Computed values

- W3MoS3Se5 (Pm), Sb_Mo, substitution level 1/4: HSE06 (remark: doubtful: it includes the strain energy of another functional's geometry) energy of substitution 5.41 eV